DFT results

1. Cu2Mg2SiZn (Cmcm, no. 63), compare: mixture: DFT-PBE DFT-PBE energy gap Eg 0.00 eV
2. CsF7HfRb2 (P4/mbm, no. 127), compare: mixture: DFT-PBE DFT-PBE energy gap Eg 4.96 eV
3. CaN2Nb2 (R-3m, no. 166), compare: mixture: DFT-PBE DFT-PBE energy gap Eg 0.00 eV
4. CN2Ta2 (P-3m1, no. 164), compare: mixture: DFT-PBE DFT-PBE energy gap Eg 0.63 eV